1. TeO2 in the amorphous state, reaction Te-O + HF → Te-F + H-O of one molecule with one Te-O bond, single 2.22 Å bond picked for low TS energy, attacked Te 4-fold coordinated by O, leaving O 2-fold coordinated by Te, bond angle at that O 132°: r²SCAN+rVV10 (remark: this method missed its lab check on reaction energies; a learned potential made the glass; other bonds change too; the molecule splits at another bond first) free energy change of the reaction at 25 °C with every gaseous species at 1 bar 0.07 eV, free energy change of the reaction at 400 °C with every gaseous species at 1 bar 0.63 eV, free energy change of the reaction at 900 °C with every gaseous species at 1 bar 1.36 eV
2. hydroxylated m-ZrO2(-111) with 2.3 terminal OH, 2.3 bridging OH and 2.3 H2O per nm², surface O atom (bonded to H and Zr, and to Ga of the adsorbate; level with the adsorbate-free surface's top heavy atom; one of 2 alike) beside the adsorbed product of the step O-H* + GaMe3 → O-GaMe2* + CH4, at a coverage of 0.75/nm²: r²SCAN ΔSCF on r²SCAN+rVV10 geometries (remark: its lab check passed, but had no case like this; the product may have lower forms) BE(O 1s) relative to E_vac of the surface prior to adsorption (single-line experimental calibration) 536.26 eV, ΔBE(O 1s) vs. the substrate peak 1.76 eV, initial-state part of BE(O 1s) − BE(substrate O 1s) 0.46 eV, final-state term of ΔEB(O 1s) relative to the substrate peak 1.30 eV
3. In2O3 in the amorphous state, O atom (of a hydroxyl; neighbours In at 2.23 Å (which has 5 O), In at 2.31 Å (5 O), In at 2.38 Å (5 O); H at 0.980 Å; 0.98 Å from the defect) at interstitial H (charge +1; as a hydroxyl; nearest metals In at 2.6 Å, In at 2.7 Å, In at 2.8 Å, In at 2.9 Å and In at 2.9 Å): LAK on r²SCAN geometries (remark: such values missed their lab check; a learned potential made the glass) C_Q (e²qQ/h) of ¹⁷O -6.10 MHz, electric-field-gradient (EFG) asymmetry η 0.47
4. α-cristobalite SiO2(101) with a single-silanol surface concentration of 4.9 × 10¹⁴ cm⁻², reaction Sn-O-H* + LaCp3 → Sn-O-La(C5H5)2* + CpH (next cycle's ligand exchange; following O-H* + SnCl4 → O-SnCl3* + HCl and then O-SnCl3* + H2O → O-SnCl2(OH)* + HCl and then O-SnCl2(OH)* + H2O → O-SnCl(OH)2* + HCl and then O-SnCl(OH)2* + H2O → O-Sn(OH)3* + HCl; the grafted Sn is bonded to one O and one OH of the surface), 1.63 nm² surface cell: transition-state theory on r²SCAN+rVV10 (remark: this method missed its lab check on barriers; the products lie above the transition state; the starting surface has a lower form) base-10 logarithm of the forward reaction rate constant (s⁻¹) from the adsorbed complex at 100 °C 2.9, base-10 logarithm of the forward reaction rate constant (s⁻¹) from the adsorbed complex at 200 °C 5.0, base-10 logarithm of the forward reaction rate constant (s⁻¹) from the adsorbed complex at 300 °C 6.3, base-10 logarithm of the forward reaction rate constant (s⁻¹) from the adsorbed complex at 400 °C 7.2
5. a-In–Ga–Zn–O with cation ratio In:Ga:Zn = 1:1:2, Zn atom (neighbours O at 1.92, 1.95, 2.02 and 2.17 Å; nearest metal Ga at 2.75 Å; 2.46 Å from the defect) at interstitial H (charge +1; as a hydroxyl; nearest metals Zn at 2.5 Å, Zn at 2.5 Å, In at 2.7 Å, In at 2.7 Å and In at 2.7 Å): HSE06 ΔSCF on r²SCAN geometries (remark: not checked against measurements; a learned potential made the glass; includes a lasting rearrangement of the glass; without the cell's charged background, about 0.2 eV higher per unit of positive charge) core-electron binding energy shift ΔCEBE of Zn 2p from the Zn mean in the defect-free film 0.01 eV
6. aqueous oxidation of the Ge-Ge bond of Ge(OGeH3)2(GeH3)-GeH3 (a cluster model of germanium under its native oxide) by H2O2, multistep oxidation in 1 M etchant with 3 extra explicit solvent waters: ωB97M-V/SMD//B3LYP-D4 (remark: this method missed its lab check) electronic complexation energy (reactant complex minus separated reactants) -51.7 kJ mol⁻¹, electronic energy ΔE of transition state 1 (2 hydrogen transfers and Ge–O bond formation) referenced to the free reactants 22.5 kJ mol⁻¹, Eel(adduct intermediate) − Eel(separated reactants) 15.1 kJ mol⁻¹, electronic energy of the second transition state relative to the separated reactants (Ge-O forms, Ge-Ge breaks and O-O breaks) 66.6 kJ/mol, electronic energy of the post-reaction complex with respect to the separated reactants -434.8 kJ mol⁻¹
7. Rh(211) surface step O3(a) → O2(a) + O(a) (1.7 MeCp/nm² preadsorbed), 1.78 nm² surface supercell: RPBE//rev-vdW-DF2 (remark: the layer has a lower arrangement that the search missed; no saddle was found on the path) highest energy on the proposed pathway, relative to the vapour-phase reactant -2.35 eV
8. chlorine interstitial defect in a-Ga-Zn-O, Ga/Zn = 1/5, at a site where it rests at charge -1 as a chloride ion, with Cl bonded to Zn at 2.33 Å, Zn at 2.54 Å, Zn at 2.66 Å, Zn at 2.82 Å, Fermi level at the conduction band minimum, against ½Cl2: DFT-HSE06 (remark: a learned potential made the glass; not checked against measurements; one site in one model; includes a lasting rearrangement of the glass) energy of formation for charge state -1 -1.18 eV
9. InGaZnO4 in the amorphous state, O atom (bonded to 1 In and 2 Ga; 3.30 Å from the defect) at interstitial H (charge -1; as a hydroxyl; nearest metals Ga at 2.6 Å, Ga at 2.7 Å, In at 2.9 Å, Ga at 3.0 Å and Ga at 3.4 Å): HSE06 on r²SCAN geometries (remark: such values missed their lab check; a learned potential made the glass; metals trap two of the electrons, and in HSE06 such forms are almost never as stable as charge +1; includes a lasting rearrangement of the glass) C_Q (e²qQ/h) of ¹⁷O 5.46 MHz
10. reaction [Bi(C6H4O2)(H2O)3]⁺ + C6H4O2²⁻ ⇌ [Bi(C6H4O2)2]⁻ + 3 H2O in aqueous solution, ligand, in any protonation state: catecholate: r²SCAN-D4/SMD//B3LYP-D4 with no outer waters (remark: the same calculation in ωB97M-V/SMD missed its lab check; the method's mean absolute error on like measurements is 10.1 log units) log K for binding at 25 °C 31.2
11. polar orthorhombic (Pca21) ZrO2 with La on 6.25% of the cation sites and compensating vacancies on 1.56% of the O sites, clamped to the polar phase's (111) plane at -3% biaxial strain, in its own lowest orientation, one quasi-random Zr30La2O63 cell: r²SCAN+rVV10 effective coordination number of La 7.1, d_mean(La), bond length 2.397 angstrom, effective coordination number of Zr 6.5, d_mean(Zr), bond length 2.122 angstrom, effective coordination number of O 3.3, d_mean(O), bond length 2.128 angstrom
12. O vacancy near the interface of HfO2/SiO2 on the Si(001) substrate, d = 1.7 Å into a-SiO2 from the second SiO2–HfO2 interface (#3), 2 Si nearest neighbours: HISS (remark: one site in one model; shallow levels aren't counted) q(EF = E_VBM), Si 2 e, most stable charge state for a Fermi level at the Si conduction-band edge 0.00 e
13. reaction CoCp2* → Co(cyclo[CCHCHCHCH])(Cp)* + H* on Co/Si-terminated CoSi(100) precovered with 10.2 H per nm², 1.56 nm² surface supercell: RPBE//rev-vdW-DF2 (remark: it binds differently on the clean surface) transition-state energy relative to that on the clean surface, both referenced to the gas phase 0.58 eV
14. amorphous HfO2 with 6.7 OH per nm², band of the O-H stretch of OH bonded to Hf and Mo (one mode per cell) at the reacting site after the step O-H* + MoO2Cl2 → O-MoO2Cl* + HCl, 1.2 nm² cell: DFT-PBEsol (remark: such values missed their lab check in r2SCAN+rVV10; one small patch, and a learned potential made the glass; the product may have lower forms) vibrational frequency in the harmonic approximation 3588 cm⁻¹
15. (112) slab of tetragonal WSi2 with one Nb atom substituted at the W site 1.2 Å below its Si-terminated surface: RPBE on rescaled rev-vdW-DF2 geometries (remark: the same calculation in rev-vdW-DF2 missed its lab check on pure metals) substitution energy of Nb for W relative to bulk Nb and bulk W -0.54 eV, solute segregation energy (zero at the corresponding site 5.1 Å deep, negative where this site is more stable) -0.22 eV
16. TaN [P-6m2, #187], (10-11) cleavage, in the WC structure: DFT-r2SCAN (remark: this method missed its lab check; r2SCAN probably overstates the clean faces' magnetism; leaves out plastic flow and lattice trapping) Griffith K_Ic for the least tough crack-front direction 2.03 MPa m^0.5, mode I critical stress intensity factor from the Griffith criterion, maximized over crack-front directions 2.11 MPa m^0.5